Calculated properties

We ran r2SCAN meta-GGA on KNa2Zn2Sb4 in P4/nmm and found that its intermediate principal plasma energy normalized to the largest is 1.

When In2TiO5 in C2 is calculated with optB86b-vdW, the volume per atom is 13 Å^3/atom.

When LiSrSb in Pnma is calculated with DD-RSH-CAM with spin-orbit coupling, the computed band-gap energy is 1.1 eV.

We ran r2SCAN meta-GGA on half-Heusler NbFeSb (temperature: 300) and found that its max/min LTC anisotropy at 300 K (DFT-r2SCAN + BTE) is 1.00, its fraction of the phonon thermal conductivity carried by interband tunneling at 300 K (r2SCAN BTE) is 0.0 % and its fractional four-phonon contribution to the inverse lifetime of heat-carrying phonons at 300 K from Boltzmann transport theory at the r2SCAN level is 3 %.